Relaxed structures from a DFT study of a free-standing 5 nm thick (111) film of Au (Fm-3m); 21 atomic layers

They can include metastable forms, forms that only their symmetry keeps from distorting, and reference structures, such as a clean host or a free molecule. Many lattices were held, and may come from another functional.

A film (21 Au atoms), relaxed in PBEsol:
21
Lattice="2.9184 0 0 1.4592 2.5274 0 0 0 62.7" pbc="T T F"
Au 2.928 1.691 8.192
Au 1.468 0.848 10.529
Au 0.008 0.005 12.833
Au 2.924 1.689 15.143
Au 1.463 0.846 17.456
Au 0.002 0.004 19.773
Au 2.918 1.689 22.085
Au 1.457 0.846 24.403
Au 2.914 0.004 26.716
Au 2.912 1.689 29.035
Au 1.451 0.848 31.349
Au 2.909 0.006 33.664
Au 2.908 1.692 35.982
Au 1.448 0.851 38.295
Au 2.907 0.01 40.612
Au 2.907 1.697 42.926
Au 1.448 0.856 45.243
Au 2.907 0.014 47.558
Au 2.908 1.7 49.868
Au 1.449 0.859 52.172
Au 2.909 0.017 54.509

A film (21 Au atoms), relaxed in PBEsol:
21
Lattice="2.9184 0 0 1.4592 2.5274 0 0 0 62.7" pbc="T T F"
Au 2.918 1.685 8.066
Au 1.459 0.842 10.406
Au 0 0 12.716
Au 2.918 1.685 15.034
Au 1.459 0.842 17.359
Au 0 0 19.69
Au 2.918 1.685 22.017
Au 1.459 0.842 24.351
Au 0 0 26.681
Au 2.918 1.685 29.016
Au 1.459 0.842 31.35
Au 0 0 33.684
Au 2.918 1.685 36.019
Au 1.459 0.842 38.349
Au 0 0 40.683
Au 2.918 1.685 43.01
Au 1.459 0.842 45.341
Au 0 0 47.666
Au 2.918 1.685 49.984
Au 1.459 0.842 52.294
Au 0 0 54.634

A film (21 Au atoms), relaxed in r2SCAN:
21
Lattice="2.9184 0 0 1.4592 2.5274 0 0 0 62.7" pbc="T T F"
Au 2.922 1.69 7.607
Au 1.462 0.848 10.016
Au 2.921 0.005 12.379
Au 2.921 1.69 14.743
Au 1.461 0.848 17.116
Au 2.919 0.005 19.485
Au 2.918 1.69 21.858
Au 1.457 0.848 24.232
Au 2.915 0.006 26.604
Au 2.914 1.691 28.977
Au 1.454 0.85 31.35
Au 2.912 0.008 33.721
Au 2.911 1.694 36.095
Au 1.451 0.852 38.467
Au 2.91 0.01 40.84
Au 2.909 1.696 43.213
Au 1.45 0.854 45.58
Au 2.909 0.012 47.954
Au 2.909 1.697 50.322
Au 1.45 0.855 52.687
Au 2.909 0.012 55.102
